Hf3SiO8 [I-42m], Nb on Hf's site, site 4d at 0 0.5 0.25 | r2SCAN with HSE06 band edges | emission FWHM at 300 K for hole capture in charge state 0: 0.67 eV
BaTa2O6 [P-31m], W on Ta's site | r2SCAN with HSE06 band edges | emission FWHM at 300 K for hole capture in charge state 0: 0.70 eV
orthorhombic TiY2O5 [#62], native Ti interstitial (Ti_i) | r2SCAN with HSE06 band edges (remark: further charges may be stable) | emission FWHM at 300 K for hole capture in charge state +3: 0.66 eV
Ruddlesden-Popper Al2La2SrO7, substitutional vanadium impurity at the Al site | r2SCAN with HSE06 band edges | PL FWHM (300 K, electron capture, initial charge +2): 0.69 eV
W2La2O9 [#2], native O interstitial (O_i) | r2SCAN with HSE06 band edges | PL FWHM (300 K, electron capture, initial charge -1): 0.76 eV
Nb2O14S3 [#33], substitutional W impurity at the Nb site (W_Nb), at (0.06, 0.12, 0), Wyckoff 4a | r2SCAN with HSE06 band edges | emission FWHM at 300 K for hole capture in charge state 0: 0.80 eV
NiCa4O6 [#167], O vacancy (V_O) | r2SCAN with HSE06 band edges | emission FWHM at 300 K for hole capture in charge state 0: 0.53 eV
W2LaRbO8 [#12], W-on-La antisite defect (W_La) | r2SCAN with HSE06 band edges | emission FWHM at 300 K for hole capture in charge state +2: 0.68 eV
Dy2OS2 [#14], native S interstitial (S_i) | r2SCAN with HSE06 band edges (remark: further charges may be stable) | emission FWHM at 300 K for hole capture in charge state -2: 0.54 eV
rutile HfO2 [P42/mnm], Zr on Hf's site | r2SCAN with HSE06 band edges (remark: further charges may be stable) | emission FWHM at 300 K for hole capture in charge state -2: 0.64 eV
M-YTaO4 [C2/c], W on Ta's site | r2SCAN with HSE06 band edges (remark: further charges may be stable) | emission FWHM at 300 K for hole capture in charge state 0: 0.69 eV
tetragonal TiBaO3 [#99], substitutional Co impurity at the Ti site (Co_Ti) | r2SCAN with HSE06 band edges (remark: By its imaginary polar vibration the perfect crystal would distort at 0 K, and these numbers are for the undistorted form) | emission FWHM at 300 K for hole capture in charge state -2: 0.57 eV
pseudowollastonite-type BaGeO3 [#15], substitutional Co impurity at the Ge site (Co_Ge), 8f site at (0.12, 0.46, 0.25) | r2SCAN with HSE06 band edges | emission FWHM at 300 K for hole capture in charge state -1: 0.62 eV
SrGa2O4 [P21/c], interstitial O | r2SCAN with HSE06 band edges (remark: further charges may be stable) | emission FWHM at 300 K for hole capture in charge state -2: 0.66 eV
BaWTeO5F2 [P21/c], W on Te's site | r2SCAN with HSE06 band edges | emission FWHM at 300 K for hole capture in charge state +1: 0.69 eV
SrAs2O6 [#162], substitutional Cl impurity at the O site (Cl_O) | r2SCAN with HSE06 band edges (remark: further charges may be stable) | emission FWHM at 300 K for hole capture in charge state -1: 0.76 eV
VMgBiO5 [#14], vanadium-on-Mg antisite defect | r2SCAN with HSE06 band edges (remark: further charges may be stable) | PL FWHM (300 K, electron capture, initial charge +2): 0.60 eV
wolframite-type TaGaO4, substitutional W impurity at the Ta site (W_Ta) | r2SCAN with HSE06 band edges | emission FWHM at 300 K for hole capture in charge state 0: 0.68 eV
BaTi2O5 [Pnma], Fe on Ti's site, site 4c at 0.27 0.25 0.9 | r2SCAN with HSE06 band edges | emission FWHM at 300 K for hole capture in charge state -1: 0.66 eV
In4As3P [#215], substitutional Ni impurity at the In site (Ni_In) | r2SCAN+rVV10 with HSE06 band edges (remark: further charges may be stable) | emission FWHM at 300 K for hole capture in charge state -1: 0.19 eV